{"compound": "CuNi5Sb2", "space_group": "I4/mmm", "method": "r2SCAN", "lattice parameter a [Å]": 5.299, "unit cell dimension c [Å]": 7.322, "crystallographic density D_x [g/cm^3]": 9.700, "average nearest-neighbor distance ⟨d_NN⟩ [Å]": 2.619}